DFT results

## Al2O3 on (0001)-oriented Al0.25Ga0.75N, Ga atom (bonded to 1 O at 1.88 Å, 2 N at 1.91 Å and 1 F at 1.92 Å; bonded to the added F; 0.8 Å into the Al0.25Ga0.75N from the interface at the Ga face (0001) of Al0.25Ga0.75N) at an N vacancy with added F (charge 0; 0.6 Å into the Al0.25Ga0.75N from the interface at the Ga face (0001) of Al0.25Ga0.75N) in a stack
HSE results
remark: one small model of the interface; the glass has partly ordered
IAO partial charge on Ga in the ground state: 1.00 e

## amorphous HfO2/amorphous InGaZn4O7 heterostructure, Ga atom (bonded to 3 O at 1.76 to 1.80 Å; 1.8 Å from the defect's centre; 2.7 Å into the amorphous InGaZn4O7 from the interface) at an O vacancy (charge +2; 2.0 Å into the amorphous InGaZn4O7 from the interface) in a stack
HSE results
remark: one small model of the interface; includes a wider rearrangement of the stack; atoms move off their sites
IAO partial charge on Ga in the ground state: 1.05 e

## Si3N4/Al0.25Ga0.75N structure with polar interfaces, Ga atom (bonded to 3 N at 1.96 to 1.98 Å; 1.9 Å from the defect's centre; 5.8 Å into the Al0.25Ga0.75N from the interface at the metal face (0001) of Al0.25Ga0.75N) at an N vacancy (charge +1; 5.8 Å into the Al0.25Ga0.75N from the interface at the N face (000-1) of Al0.25Ga0.75N) in a stack
HSE results
remark: one small model of the interface
IAO partial charge on Ga in the ground state: 0.60 e

## amorphous SiO2/amorphous InGaZnO4 heterostructure, Ga atom (bonded to 4 O at 1.83 to 1.90 Å; 2.4 Å from the defect's centre; 6.0 Å into the amorphous InGaZnO4 from the other interface) at an O vacancy with added H (charge +3; 6.3 Å into the amorphous InGaZnO4 from the interface) in a stack
HSE results
remark: one small model of the interface; includes a wider rearrangement of the stack; an unsure alignment; atoms move off their sites; the passivant doesn't stay bonded at the defect
IAO partial charge on Ga in the ground state: 1.04 e